Calculated properties

r2SCAN meta-GGA run on a-In-Ga-O (cation ratio In:Ga = 3:1), O atom (bonded to 3 In and 1 Ga; to 2 In and 2 Ga without the defect; 3.59 Å from the defect) at an O vacancy holding one H (charge +1; as H on metal; the missing O was bonded to 2 In and 2 Ga; nearest metals Ga at 1.9 Å, In at 2.3 Å, Ga at 2.4 Å, In at 2.5 Å and Ga at 3.4 Å) (remark: such values missed their lab check; a learned potential made the glass; the structure isn't a minimum in HSE06; includes a lasting rearrangement of the glass) finished: ¹⁷O quadrupole coupling C_Q (eQV_zz/h) = -3.09 MHz, η (EFG) = 0.03
PBEsol ΔSCF on r²SCAN+rVV10 geometries run on α-cristobalite SiO2(101) with 4.9 OCH3 per nm², surface O atom (bonded to Si, and to Ga of the adsorbate; 1.3 Å below the adsorbate-free surface's top heavy atom) beside reacted GaMe3 (split into C2H6Ga (on O) and C2H6 (with CH3 from the slab, with no bond to the surface)), coverage 0.61 per nm² (remark: its lab check passed, but had no case like this; other products may be lower) finished: O 1s core-level binding energy (CLBE, from the surface's pre-adsorption vacuum level, aligned to one measured peak) = 535.33 eV, ΔBE(O 1s) vs. the substrate peak = -1.53 eV